AgAlCr4S8 in F-43m
functional: DFT-r2SCAN
mean spins with what they induce (Cr): 3 μB

tetragonal As2CaCoFe in I-4m2, #119
functional: DFT-r2SCAN
mean spins with what they induce (Fe): 2.47 μB
mean spins with what they induce (Co): 1.42 μB